DFT results

Crystal  Space group  System  Functional  Remark  Calculated minimum direct band gap [eV]
Al2 K1 Na1 Te4  I422  [001] axis strained by +3%, remaining dimensions unchanged  DFT (PBEsol)  -  1.460
Cs3 Cu1 S1  P6_3/mmc  -  r2SCAN meta-GGA  -  2.017
Hf1 O6 Si1 Sn1  P2  -  HSE06@PBE  -  5.369
Al2 As1 In4 P5  Pmm2  in the unit cell of Ga4Al2P5As  DFT (PBEsol)  -  1.427
Au1 Sc1 Se2  P3m1  in the unit cell of AuInSe2  DFT (PBEsol)  doubtful: the gap is so narrow that the bands may be crossed or inverted  0.121
zincblende SiGe  F-43m  -  GW (G₀W₀@LDA)  -  2.215
Al2 Se4 Sr1  Cccm  -  HSE06@PBE  -  4.010
Ga2AlAs2Sb  Imm2  +2.25% uniaxial strain along [100], other dimensions held  PBE0@PBE  -  1.520